HSE06-D3(BJ)//r2SCAN+rVV10 gives the reaction AlCl2* + F* → Al vacancy + AlFCl2(g) at a top Al atom (originally bonded to 5 F) on AlF3 (amorphous) (1.39 nm² surface cell) (remark: not checked against measurements; one site of one small amorphous model) a desorption energy of the etch product of 3.68 eV.
r2SCAN meta-GGA predicts that molybdenum-site silver in α-molybdenum disilicide (space group I4/mmm, tetragonal) (remark: not checked against measurements) has a relaxation volume of 6.0 Å³, a slope of the formation energy with tensile biaxial strain in the (001) plane of -169 meV/% and a slope of the formation energy with tensile strain under uniaxial stress along [100] of -64 meV/%.
RPBE//rev-vdW-DF2 gives the reaction P2* → 2 P* on Ir(111) (remark: not checked against measurements) a reaction energy (each species adsorbed separately) of -1.13 eV.
scalar-relativistic MP2 predicts that an isolated neutral Y–Sb atom pair (lowest potential curve found, separated-atom asymptote set to zero) (remark: not checked against measurements) has an interaction energy (0.9 Å apart) of 373.2 eV, an interaction energy (1 Å apart) of 243.0 eV, an interaction energy (1.1 Å apart) of 163.3 eV, an interaction energy (1.2 Å apart) of 111.6 eV, an interaction energy (1.3 Å apart) of 76.73 eV and an interaction energy (1.4 Å apart) of 52.46 eV.
r2SCAN+rVV10 gives 12.5% Ce-substituted polar orthorhombic HfO2 (Pca21) with layer-by-layer dopant filling of adjacent cation planes normal to b (Hf28Ce4O64 supercell, cell shape and volume relaxed to zero stress) a mean Born effective charge of Ce of 5.45 e, a mean Born effective charge of Hf of 5.27 e and a mean Born effective charge of O of -2.65 e.
LAK on r2SCAN geometries predicts that a Zn atom (bonded to 4 O and 1 H; to 4 O without the defect; 1.75 Å from the defect) at interstitial H (charge -1; as H on metal; nearest metals Zn at 1.6 Å, Zn at 1.7 Å, Ga at 2.8 Å, Zn at 3.3 Å and Ga at 3.3 Å) in amorphous 2:1:2 indium-gallium-zinc oxide (remark: such values missed their lab check; a learned potential made the glass; usually not the lowest form at this charge) has a quadrupole coupling C_Q of ⁶⁷Zn of 21.9 MHz.
r2SCAN+rVV10//rev-vdW-DF2 predicts that the decomposition of surface-bound CH3CH to surface-bound CH2CH and hydrogen adatom on Ru(10-15) (remark: not checked against measurements) has a reaction energy (each species adsorbed separately) of -0.50 eV.
ωB97X-D3(BJ) predicts that gaseous MnH(CO)⁺ (sextet, cation of: carbonylhydridomanganese) has a zero-point energy of 0.319 eV, a lowest harmonic wavenumber of 111 cm-1 and a highest harmonic wavenumber of 2362 cm-1.
HSE06-D3(BJ)//r2SCAN+rVV10 gives the reaction Si3H8 → SiH(SiH3)2* + H* on amorphous Al2O3 with 7.2 OH/nm² (1.11 nm² supercell) (remark: not checked against measurements; a product has no bond to the surface, and might desorb; one patch of a glass that a learned potential made; the slab has a lower form) a reaction energy (from the separated reactants to the adsorbed products, with the surface annealed) of -0.29 eV.
r2SCAN meta-GGA gives an In atom (neighbours O at 2.14, 2.14, 2.16, 2.22 and 2.25 Å; nearest metal In at 3.16 Å; 7.15 Å from the defect) at an O vacancy holding one H (charge 0; as H on metal; the missing O was bonded to 3 In and 1 Zn; nearest metals Zn at 1.6 Å, In at 2.1 Å, In at 2.2 Å, In at 3.6 Å and In at 3.6 Å) in amorphous In-Ga-Zn oxide (In:Ga:Zn = 4:1:1) (remark: not checked against measurements; a learned potential made the glass; this method's Ga and In couplings were 30 to 70% too small in two measured radicals; the isotropic part lacks core polarization; this form is never the stable one in HSE06) an isotropic ¹¹⁵In hyperfine coupling of 50.2 MHz, a principal ¹¹⁵In hyperfine value (smallest in size) of 48.5 MHz, a principal ¹¹⁵In hyperfine value (middle in size) of 49.0 MHz and a principal ¹¹⁵In hyperfine value (largest in size) of 53.1 MHz.
HSE06 + Boltzmann transport with a constant relaxation time predicts that BaOs4Sb12 (space group Im-3) (r2SCAN structure) (remark: the same calculation in r2SCAN missed its lab check on Hall coefficients for a constant mean free path) has an ordinary weak-field Hall coefficient at 295 K (negative if electron-like) of 4.62 ×10⁻¹⁰ m³/C.
r2SCAN meta-GGA gives hafnium-site calcium in baddeleyite-type hafnium oxide (most stable configuration of each charge state) (remark: a doubtful state; not checked against measurements) a lowest principal value of the elastic dipole (positive if it expands the crystal) (charge 0) of 0.0 eV, a middle principal value of the elastic dipole (positive if it expands the crystal) (charge 0) of 9.5 eV and a highest principal value of the elastic dipole (positive if it expands the crystal) (charge 0) of 17.5 eV.
r2SCAN+rVV10 on rev-vdW-DF2 geometries gives an ordered monolayer of the carboxylic acid C12H24O3 (R-COOH → RCOO* + ½ H2, R = 11-hydroxyundecyl) on bare Mo(110) surface (Γ = 4.09 molecules nm⁻², 2/cell) (remark: not checked against measurements) a work function of the uncoated surface of 4.77 eV.
HSE06 ΔSCF on r2SCAN+rVV10 geometries predicts that a Cl atom (bonded to Si of the surface) of the adsorbed product of the step SiMe3Cl → SiMe3* + Cl* on bare Si(100), with buckled dimers (p(2×2)) (coverage 0.85 per nm²) (remark: not checked against measurements; the product may have lower forms) has a core-level Cl 2p3/2 binding-energy shift (relative to Cl bonded to Si in gaseous SiMe3Cl) of -1.31 eV.
PBEsol (partly with r2SCAN force constants) + 3- and 4-phonon and isotope scattering predicts that corundum-type gallium oxide (remark: not checked against measurements) has a mean phonon scattering rate at 300 K (1.5 THz) of 43 ns⁻¹, a mean phonon scattering rate at 300 K (2 THz) of 76 ns⁻¹, a mean phonon scattering rate at 300 K (3 THz) of 200 ns⁻¹, a mean phonon scattering rate at 300 K (4 THz) of 380 ns⁻¹, a mean phonon scattering rate at 300 K (6 THz) of 420 ns⁻¹ and a mean phonon scattering rate at 300 K (8 THz) of 940 ns⁻¹.
RPBE//rev-vdW-DF2 predicts that the reaction Al(CH3CH(CH2)CH3)2(iPr-amd)* → Al(CH3CH(CH2)CH3)(iPr-amd)* + CH3CH(CH2)CH3* on Al-terminated θ-CuAl2(001) (iPr-amd: N,N'-diisopropylacetamidinate) (remark: this method puts whole depositions too far uphill) has a reaction energy (each species adsorbed separately) of 0.15 eV.
LAK on r2SCAN geometries gives an In atom (bonded to 6 O; 3.02 Å from the defect) at interstitial H (charge +1; as a hydroxyl; nearest metals In at 2.5 Å, In at 2.5 Å, In at 3.0 Å, In at 3.0 Å and In at 3.0 Å) in amorphous 5:1:3 indium-gallium-zinc oxide (remark: such values missed their lab check, which had only other elements; a learned potential made the glass) a quadrupole coupling C_Q of ¹¹⁵In of -135 MHz.
r2SCAN meta-GGA predicts that the complex formed by a carbon-on-silicon antisite and silicon-site aluminum in 4H-silicon carbide (space group P63mc, hexagonal) (4H polytype, charge -1, C1 symmetry, local vibrational mode: the 2nd highest of 3, in a phonon gap) (remark: its lab check passed, but had no case like this) has a harmonic wavenumber of 680 cm-1 and a harmonic wavenumber (¹³C in place of ¹²C at the defect's C) of 677 cm-1.
r2SCAN+rVV10 gives tBuOH adsorbed on α-cristobalite SiO2(101) with 2.4 OSiMe3 and 2.4 OH per nm² (non-dissociative adsorption, θ = 0.61 nm⁻²) (remark: distant slab atoms move, so it may depend on the cell's size; one of several forms of this termination) a net Bader charge on the adsorbate of 0.02 e and a vacuum level shift on adsorption of -0.06 eV.
B3LYP-D4/C-PCM with no outer waters predicts that [CoI(H2O)5]⁺(aq) (octahedral, spin multiplicity 4) has a O-H bond length of the most positive H of 0.971 Å, a zero-point energy of 321.5 kJ/mol and a coordination number of Co of 6.
LAK on r2SCAN geometries gives a Zn atom (bonded to 4 O; 4.00 Å from the defect) at an O vacancy (charge 0; the missing O was bonded to 1 In, 1 Ga and 1 Zn; nearest metals Zn at 1.4 Å, Ga at 1.7 Å, In at 1.9 Å, Zn at 2.8 Å and Zn at 3.4 Å) in a-InGaZnO4 at a low density of 5.53 g/cm³ (remark: such values missed their lab check; a learned potential made the glass) a quadrupole coupling C_Q of ⁶⁷Zn of 23.9 MHz.
PBE0-D3(BJ)//ωB97X-D3(BJ) gives the gas-phase dissociation PMe2(SMe) → PMe2 + SMe (remark: not checked against measurements) a bond dissociation energy at 0 K of 2.80 eV.
rev-vdW-DF2//r2SCAN+rVV10 predicts that the reaction O-H* + MoCl5 → O-MoCl4* + HCl on Cu2O(100) with 5.6 bridging OH per 100 Å² (model for the native oxide on copper) (1.43 nm² supercell) (remark: not checked against measurements) has a reaction energy (from the separated reactants to the adsorbed products) of -2.02 eV, a reaction energy (from the separated reactants to the separated products) of -1.66 eV and a desorption energy of the gaseous product of 0.36 eV.
CCSD(T)//ωB97X-D3(BJ) gives the gas-phase dissociative electron attachment e⁻ + GaMe2(NH3) → GaMe(NH3) + CH3⁻ (remark: not checked against measurements) a thermochemical threshold energy at 0 K of 1.60 eV.